Crystal & Space group & Case & lab value & Functional & Remark & Ionization energy [eV] \\
\hline
In$_{2}$PAs(11-20) & P3m1, #156 & film thickness 6.3 Å & - & LDA & - & 5.48 \\
WMoS2Se2 & Pm & sheet, 2 layers & - & HSE06@PBE & - & 5.37 \\
alpha-tin monoxide & - & ultrathin sheet, 1L & SnO (P4/nmm): ionisation energy 4.65 eV (film, p-type, measured in air, photoelectron spectroscopy in air) & PBE+D3(BJ) & - & 5.44 \\
titanium trisulfide & P2$_{1}$/m, #11 & ultrathin sheet, 1L & - & LDA & - & 5.59 \\
Zn2SeTe & R3m & (11-20) surface, 6.3 Å film & - & PW91 & - & 5.51 \\
CuPt-ordered Ga$_{2}$PAs(11-20) & R3m, #160 & film thickness 7.8 Å & - & PBE0@PBE & - & 5.87 \\
Al$_{3}$PAs$_{2}$(100) & I-4m2, #119 & film thickness 7.9 Å & - & LDA & - & 5.63 \\
9R-zinc sulfide(11-20) & - & film thickness 3.7 Å & ZnS (phase not stated): ionisation energy 7.5 eV & HSE06+D3(BJ) & - & 6.88 \\
corundum-type indium oxide(0001) & - & film thickness 9.7 Å & In2O3 (Ia-3): ionisation energy 8.15 eV & PBEsol & - & 6.56 \\
Ga$_{2}$SSe & - & ultrathin sheet & - & r2SCAN+D3(BJ) & doubtful & 6.41 \\
Pb$_{4}$SnSe$_{4}$Te(11-20) & R3m, #160 & film thickness 4.3 Å & - & WC & - & 4.64 \\
Cd$_{3}$Zn$_{2}$S$_{3}$Se$_{2}$(11-20) & R3m, #160 & film thickness 4.0 Å & - & PBEsol & - & 5.92 \\
indium monosulfide & P-6m2, #187 & ultrathin sheet, layer count 2 & - & r2SCAN+D3(BJ) & - & 6.35 \\
Bi2Sb4Te9 & C2/m & sheet, 1 layer & - & PBE+D3(BJ) & - & 4.97 \\
Al2SeS & R3m & sheet, 3 layers & - & PBE0@PBE & doubtful & 6.42 \\
hafnium nitride chloride & - & ultrathin sheet & - & PBE & - & 6.72 \\